{"compound": "Ga-site-doped InGaZnO₄ (R3m, Ti/(Ti + Ga) = 6.25 at.%, N_Ti = 7.7×10²⁰ cm⁻³)", "system": "ordered uncharged dopants in a crystal with separate gallium and zinc layers, r2SCAN-optimized lattice of the undoped material, spin-orbit effects ignored", "method": "TASK on r2SCAN geometries", "remark": "not checked against measurements; dopant states pin the Fermi level, so the carrier count is an estimate", "doping-induced valence band edge shift (aligned at the host cores) [eV]": -0.039, "fraction of spectral weight preserved at the valence band edge [%]": 96, "VBM weight on Ti [%]": 0.2, "ΔE_C on doping (host-core aligned) [eV]": 0.011, "retained spectral weight at the conduction band minimum (CBM) [%]": 99, "CBM weight on Ti [%]": 0.4}
{"compound": "In₂O₃ (space group Ia-3) with 4.17% of the O atoms replaced by F (1.9×10²¹ cm⁻³)", "system": "periodically doped with neutral impurities, r2SCAN cell parameters from before doping, excluding SOC", "method": "r2SCAN meta-GGA", "remark": "not checked against measurements", "doping-induced valence band edge shift (aligned at the host cores) [eV]": -0.050, "fraction of spectral weight preserved at the valence band edge [%]": 96, "VBM weight on F [%]": 0.1, "ΔE_C on doping (host-core aligned) [eV]": -0.137, "retained spectral weight at the conduction band minimum (CBM) [%]": 99, "CBM weight on F [%]": 0.7}
{"compound": "4H-SiC (P63mc) doped with 7.6×10²⁰ cm⁻³ Ga (1.56% of the C sublattice)", "system": "periodic neutral impurity centers of 3m symmetry, hexagonal site with a first shell of 4 Si, pristine r2SCAN lattice vectors, non-SOC calculation", "method": "TASK on r2SCAN geometries", "remark": "not checked against measurements; another form is close in energy, and other methods may prefer it", "doping-induced valence band edge shift (aligned at the host cores) [eV]": -0.127, "fraction of spectral weight preserved at the valence band edge [%]": 79, "VBM weight on Ga [%]": 1.2, "valence-band-edge spin splitting ΔE_v (minority − majority) [eV]": 0.018, "ΔE_C on doping (host-core aligned) [eV]": 0.000, "retained spectral weight at the conduction band minimum (CBM) [%]": 97}
{"compound": "crystalline germanium (Fd-3m) doped to 1.4×10²¹ cm⁻³ with substitutional phosphorus (3.12 atomic percent)", "system": "non-SOC calculation, ordered array of neutral impurities, host at its undoped r2SCAN lattice constants, conduction band edge defined at L", "method": "r2SCAN meta-GGA", "remark": "not checked against measurements", "doping-induced valence band edge shift (aligned at the host cores) [eV]": -0.127, "fraction of spectral weight preserved at the valence band edge [%]": 97, "VBM weight on P [%]": 2.4, "ΔE_C on doping (host-core aligned) [eV]": -0.161, "retained spectral weight at the conduction band minimum (CBM) [%]": 96, "CBM weight on P [%]": 4.3}
{"compound": "heavily magnesium-doped InAs (F-43m, 1.1×10²¹ dopant atoms/cm³ on 6.25% of the indium sites)", "system": "ordered doping with neutral centers, lattice parameters constrained to undoped r2SCAN+rVV10 values, excluding spin-orbit coupling", "method": "TASK on r2SCAN geometries", "remark": "not checked against measurements", "doping-induced valence band edge shift (aligned at the host cores) [eV]": 0.043, "fraction of spectral weight preserved at the valence band edge [%]": 99, "VBM weight on Mg [%]": 0.4, "ΔE_C on doping (host-core aligned) [eV]": 0.234, "retained spectral weight at the conduction band minimum (CBM) [%]": 95, "CBM weight on Mg [%]": 0.8}
{"compound": "heavily antimony-doped SiGe (F-43m, 1.5×10²¹ dopant atoms/cm³ on 6.25% of the silicon sites)", "system": "long-range-ordered alloy, regularly spaced neutral dopants, constrained to the pristine r2SCAN cell, no SO coupling", "method": "TASK on r2SCAN geometries", "remark": "not checked against measurements", "doping-induced valence band edge shift (aligned at the host cores) [eV]": -0.082, "fraction of spectral weight preserved at the valence band edge [%]": 98, "VBM weight on Sb [%]": 5.4, "ΔE_C on doping (host-core aligned) [eV]": -0.139, "retained spectral weight at the conduction band minimum (CBM) [%]": 97, "CBM weight on Sb [%]": 8.3}
{"compound": "tellurium-doped 3C-SiC (F-43m) with [Te_Si] = 4.5×10²⁰ cm⁻³ (0.926% of that sublattice)", "system": "periodically doped with neutral impurities, r2SCAN cell parameters from before doping, excluding SOC", "method": "LAK on r2SCAN geometries", "remark": "not checked against measurements", "doping-induced valence band edge shift (aligned at the host cores) [eV]": -0.025, "fraction of spectral weight preserved at the valence band edge [%]": 99, "VBM weight on Te [%]": 0.1, "ΔE_C on doping (host-core aligned) [eV]": -0.118, "retained spectral weight at the conduction band minimum (CBM) [%]": 97, "CBM weight on Te [%]": 6.8}
{"compound": "P63mc phase of ZnO incorporating 1.2×10²¹ F atoms per cm³ in place of 2.78% of its O atoms", "system": "periodically doped with neutral impurities, r2SCAN cell parameters from before doping, excluding SOC", "method": "HSE06 on r2SCAN geometries", "remark": "not checked against measurements", "doping-induced valence band edge shift (aligned at the host cores) [eV]": -0.025, "fraction of spectral weight preserved at the valence band edge [%]": 92, "VBM weight on F [%]": 0.1, "ΔE_C on doping (host-core aligned) [eV]": -0.191, "retained spectral weight at the conduction band minimum (CBM) [%]": 99, "CBM weight on F [%]": 0.7}
{"compound": "SiGe (F-43m) with C on 3.7% of the Ge sites (8.7×10²⁰ cm⁻³)", "system": "ordered alloy, periodic array of neutral dopants, at the undoped r2SCAN lattice, no spin-orbit coupling", "method": "r2SCAN meta-GGA", "remark": "not checked against measurements", "doping-induced valence band edge shift (aligned at the host cores) [eV]": -0.013, "fraction of spectral weight preserved at the valence band edge [%]": 96, "VBM weight on C [%]": 1.1, "ΔE_C on doping (host-core aligned) [eV]": -0.062, "retained spectral weight at the conduction band minimum (CBM) [%]": 83, "CBM weight on C [%]": 4.4}
{"compound": "SnO₂ (tetragonal, P42/mnm) with 3.12% Mo occupancy of the Sn site (8.6×10²⁰ cm⁻³)", "system": "periodically doped with neutral impurities, r2SCAN cell parameters from before doping, excluding SOC", "method": "TASK on r2SCAN geometries", "remark": "not checked against measurements", "doping-induced valence band edge shift (aligned at the host cores) [eV]": 0.003, "fraction of spectral weight preserved at the valence band edge [%]": 100, "VBM weight on Mo [%]": 0.0, "valence-band-edge spin splitting ΔE_v (minority − majority) [eV]": -0.002, "ΔE_C on doping (host-core aligned) [eV]": 0.106, "retained spectral weight at the conduction band minimum (CBM) [%]": 97}
{"compound": "R3m-phase InGaZnO₄ doped on the In site at Al/(Al + In) = 25 at.% (3.1×10²¹ Al atoms/cm³)", "system": "ordered uncharged dopants in a crystal with separate gallium and zinc layers, r2SCAN-optimized lattice of the undoped material, spin-orbit effects ignored", "method": "HSE06 on r2SCAN geometries", "remark": "not checked against measurements", "doping-induced valence band edge shift (aligned at the host cores) [eV]": 0.070, "fraction of spectral weight preserved at the valence band edge [%]": 96, "VBM weight on Al [%]": 0.0, "ΔE_C on doping (host-core aligned) [eV]": 0.083, "retained spectral weight at the conduction band minimum (CBM) [%]": 99, "CBM weight on Al [%]": 2.9}
{"compound": "P63mc phase of GaN incorporating 2.7×10²¹ S atoms per cm³ in place of 6.25% of its N atoms", "system": "periodically doped with neutral impurities, r2SCAN cell parameters from before doping, excluding SOC", "method": "HSE06 on r2SCAN geometries", "remark": "not checked against measurements; its carriers are neither clearly free nor bound", "doping-induced valence band edge shift (aligned at the host cores) [eV]": -0.023, "fraction of spectral weight preserved at the valence band edge [%]": 92, "VBM weight on S [%]": 10}